Formula; System; Functional; Remark; Energy of the segregated solute minus that of the solute on a substitutional site in bulk Mo [eV]
rhodium solute at the Σ3[1-10](112) symmetrical tilt grain boundary in body-centered cubic molybdenum; Mo-site substitution at the loosest site, GB area per solute 0.73 nm²; r²SCAN; this method missed its lab check; -0.49